Computed values

With r²SCAN+D4, we obtain for Ga2SbPAs2 (P3m1, trigonal) (at the lattice parameters of Ga2AlPAs2) a density of states N(E) averaged over approximately E_F ± 0.4 eV of 0.218 states/eV per atom.

Calculations on ZrAgSn (P-62m, hexagonal) with HSE yield a B_0 of 106 GPa.

With HSE, we obtain for Gd2CN2O2 (P-3m1) (+1.6% biaxial strain in the (0001) plane) a maximum atom-resolved spin moment of 6.846 μB.

With HSE, we obtain for Mn2SiGe (P21) (+0.8% biaxial strain in the (001) plane) a density of states N(E) averaged over approximately E_F ± 0.2 eV of 0.303 states/eV per atom, a spin polarization near the Fermi level of -15.94 % and a maximum atom-resolved spin moment of 2.853 μB.

With HISS, we obtain for CO2 (P42/mnm, tetragonal) (at p = 4 GPa) a calculated direct gap E_g,dir of 10.35 eV.

With WC, we obtain for ScAuIn5 (P4/mmm, tetragonal) (uniaxial ε_[001] = -3%, ε_⊥ = 0) a density of states N(E) averaged over approximately E_F ± 0.2 eV of 0.440 states/eV per atom.

Calculations on V2CrRh5 (Amm2) (Amm2 order with 50% unlike pairs) with GGA-PBEsol yield a calculated E_gap of 0.00 eV.

Calculations on Li8Cu (I4/mmm, tetragonal) (-1% isotropic strain within the (100) plane) with r²SCAN (remark: doubtful) yield a volume of 17.5 Å³ per atom.

With HSE06+D3(BJ), we obtain for C6H5N3OS (P21) (at 2 GPa) a calculated direct gap E_g,dir of 3.443 eV.

With GGA-PBEsol, we obtain for In7AlSb8 (Pmm2, orthorhombic) a volume of 26.2 Å³ per atom.

With PET-OMAD-S (machine-learned potential), we obtain for LiGaSnSe4 (Aem2, orthorhombic) a B_0 of 23 GPa.

With HSE, we obtain for BaAs (P63/mmc) a calculated E_gap of 0.00 eV.